Compound, Symmetry, Functional, Result
Tl2Co(SeO4)2·6H2O, P21/c, r²SCAN+U, average electron effective mass 2.70 m_e
Ba6AsN2Br3, C2/m, r²SCAN+rVV10, electron effective mass me* at 13° to [10−1] 0.59 m_e; electron effective mass me* at 7° to [101] 0.71 m_e; electron effective mass along [010] 0.83 m_e
CaPtTeO6, P-31c, r2SCAN, enthalpy of formation -1.6 eV atom⁻¹
Ba4SrAu2O8, I4/mmm, r2SCAN, average electron effective mass 0.68 m_e
KUSiO5(OH), P21, r²SCAN shifted to the HSE06 gap, refractive index along the b axis at 589 nm 1.71; RI at 589 nm (almost normal to the bc plane) 1.72; index of refraction at 589 nm for light polarized 7° from the c-axis 1.78
Cs2Fe(SO4)2·2H2O, P-1, HSE06, max abs(m) in Fe atomic spheres 3.50 μB
PdCu5Ga2, Pbam, r2SCAN, ε1 at 633 nm -8.9; ε2 at 633 nm 12
RbCoMnCl6, P1, HSE06, computed bandgap energy 1.8 eV
VFe2Co, F-43m, r2SCAN, net spin moment 1.4 μB/atom
SrGa2Al6, P4/mmm, r2SCAN, 11 component of the elastic stiffness tensor in Voigt notation 111 GPa; 12 component of the elastic stiffness tensor in Voigt notation 55.9 GPa; 13 component of the elastic stiffness tensor in Voigt notation 38.3 GPa; 33 component of the elastic stiffness tensor in Voigt notation 145 GPa; 44 component of the elastic stiffness tensor in Voigt notation 29.0 GPa; 66 component of the elastic stiffness tensor in Voigt notation 31.4 GPa
PdCu2Ag, Cmmm, r2SCAN, 4d orbital population per Pd atom (occupied states) 9.5; occupied Pd 4d band centre relative to EF -2.73 eV; 3d orbital population per Cu atom (occupied states) 9.8; occupied Cu 3d band centre relative to EF -2.35 eV; 4d orbital population per Ag atom (occupied states) 9.8; occupied Ag 4d band centre relative to EF -5.15 eV
Co2FeGe, P4/mmm, r2SCAN, Co 3d partial density of states at the Fermi level per eV per Co atom 0.16; Fe 3d partial density of states at the Fermi level per eV per Fe atom 0.16; Ge 4s partial density of states at the Fermi level per eV per Ge atom 0.073; Ge 4p partial density of states at the Fermi level per eV per Ge atom 0.16